Simulation summary

formula & space group & case & method & remark & result \\
\hline
C & Fd-3m & O on C's site next to a vacancy of C, charge -1, spin 3/2, about Cs symmetry & PBEsol on HSE06 geometries & the ground state is unsure & net spin magnetization summed over all C sites 2.85 electrons; net spin magnetization summed over all O sites 0.14 electrons \\
4H-CSi & P6_3mc & point defect Zn_Si, 4H polytype, charge -1, spin 1/2, on the hexagonal site of Si, about Cs symmetry & r2SCAN on HSE06 geometries & - & net spin magnetization summed over all C sites 0.89 electrons; net spin magnetization summed over all Si sites 0.04 electrons; net spin magnetization summed over all Zn sites 0.08 electrons \\
m-O2Zr & - & C_O–V_O center, charge +1, spin 1/2, on the O site with 4 Zr at a mean 2.21 Å and the O site with 3 Zr at a mean 2.09 Å, about C1 symmetry & hybrid DFT (HSE06) & this charge is never the stable one & net spin magnetization summed over all C sites 0.69 electrons; net spin magnetization summed over all O sites 0.19 electrons; net spin magnetization summed over all Zr sites 0.12 electrons \\
α-quartz SiO2 & P3221 & interstitial C, charge -1, spin 1/2, about C1 symmetry & DD-PBE0 on HSE06 geometries & - & net spin magnetization summed over all C sites 0.64 electrons; net spin magnetization summed over all O sites 0.28 electrons; net spin magnetization summed over all Si sites 0.08 electrons \\